First-principles data

SevenNet-l3i5 (machine-learned potential) predicts that AgAuIn₅Ni₅ (space group Cm) (remark: without LO-TO splitting) has an ω_max(Γ) of 269 cm-1.
PBEsol gives Ag₄BaSr₂ (space group Immm) (remark: without LO-TO splitting) an ω_max(Γ) of 141 cm-1.
MACE-MPA-0 (machine-learned potential) gives Cd₂Pb₃Se₂Te₃ (space group Immm) (remark: without LO-TO splitting) an ω_max(Γ) of 139 cm-1.
LDA predicts that CaSn₂Te₃ (space group Immm) (remark: without LO-TO splitting) has an ω_max(Γ) of 177 cm-1.
SevenNet-0 (machine-learned potential) gives Cl₆SnTi (space group Fm3̄m) (remark: without LO-TO splitting) an ω_max(Γ) of 305 cm-1.
PBEsol predicts that Sr3PbHf2O9 (space group P-3m1) (remark: without LO-TO splitting) has an ω_max(Γ) of 841 cm-1.
PET-MAD-S 1.6 (machine-learned potential) gives MoN₂Sc (space group Pmm2) (remark: without LO-TO splitting) an ω_max(Γ) of 569 cm-1.
MACE-MPA-0 (machine-learned potential) gives CrCu₆Pd₂ (space group C2/m) (remark: without LO-TO splitting) an ω_max(Γ) of 215 cm-1.
PET-OMat-S (machine-learned potential) predicts that Cu₄MoNi₃ (space group P4̄m2) (remark: without LO-TO splitting) has an ω_max(Γ) of 265 cm-1.
PET-OMat-S (machine-learned potential) gives Cd₂SSn₂Te₃ (space group P4mm) (remark: without LO-TO splitting) an ω_max(Γ) of 230 cm-1.
EAM (force field) predicts that Ni₄Pt₄Ta (space group I4/mmm) (remark: without LO-TO splitting) has an ω_max(Γ) of 238 cm-1.
PET-OMat-S (machine-learned potential) gives Fe3Co2PdNi6 (space group Pm) (remark: without LO-TO splitting) an ω_max(Γ) of 281 cm-1.
r2SCAN gives NV₂Zr (space group P4/nmm) (remark: without LO-TO splitting) an ω_max(Γ) of 520 cm-1.
PBEsol gives Pt4In3Al (space group I4/mmm) (remark: without LO-TO splitting) an ω_max(Γ) of 238 cm-1.
PET-OMat-S (machine-learned potential) predicts that Bi₅Co₅V₄ (space group I4̄) (remark: without LO-TO splitting) has an ω_max(Γ) of 270 cm-1.
r2SCAN predicts that InMnRh₂ (space group P4/mmm) (-2% biaxial strain parallel to (001)) (remark: without LO-TO splitting) has an ω_max(Γ) of 252 cm-1.
MACE-MPA-0 (machine-learned potential) gives Ta2Nb4FeIr (space group Pm) (remark: without LO-TO splitting) an ω_max(Γ) of 224 cm-1.
rVV10 gives C₇H₅I₂NO₂ (space group P1̄) (remark: without LO-TO splitting) an ω_max(Γ) of 3402 cm-1.
PET-OMat-S (machine-learned potential) predicts that Ge₇Si₂Sn₃ (space group Cm) (remark: without LO-TO splitting) has an ω_max(Γ) of 359 cm-1.
r2SCAN gives alpha-ThSi2-type LaSi2 (space group I41/amd) (remark: without LO-TO splitting) an ω_max(Γ) of 416 cm-1.
MACE-MPA-0 (machine-learned potential) predicts that CuMn₂Pd₅ (space group I4/mmm) (remark: without LO-TO splitting) has an ω_max(Γ) of 224 cm-1.
PBEsol gives Mo4Ag (space group I4/m) (remark: without LO-TO splitting) an ω_max(Γ) of 228 cm-1.
r2SCAN predicts that HfSiSe (space group P4/nmm) (+2% biaxial strain in the (100) plane) (remark: without LO-TO splitting) has an ω_max(Γ) of 331 cm-1.
MACE-MPA-0 (machine-learned potential) predicts that Al₅CuFe₄ (space group P4/mmm) (remark: without LO-TO splitting) has an ω_max(Γ) of 305 cm-1.